Simulation summary

We ran BLYP on MgCd₄ZnSe₅S (space group #6) (remark: doubtful: it includes the strain energy of another functional's geometry) and found that its mixing energy relative to MgCd₄ZnSe₆ and MgCd₄ZnS₆ in the Pm structure is 5.088 meV per atom.
When MgCd4ZnSeS5 (space group Pm) is calculated with BLYP (remark: doubtful: it includes the strain energy of another functional's geometry), the mixing energy relative to MgCd₄ZnSe₆ and MgCd₄ZnS₆ in the Pm structure is 6.683 meV per atom.